NiAuSn2(11-20) surface (P-3m1), 4.2 Å film / GGA-PBE / γ_surf: 0.69 J/m2
Ag (silver), slab model of the (0001) surface, about 12 Å thick / GGA-PBEsol (remark: doubtful) / D(E) averaged from about 0.2 eV below to about 0.2 eV above E_F: 0.293 states/eV per atom
CsReN2F2 (C2/c) / PET-MAD-S 1.6 (machine-learned potential) / V/N: 19.4 Å³/atom
Mo2S3Se (P3m1), neutral Mo-site vacancy (VMo) (next to 6 S), 24-atom cell, from the pure elements / revTPSS (remark: doubtful: it includes the strain energy of another functional's geometry) / E_form: 6.87 eV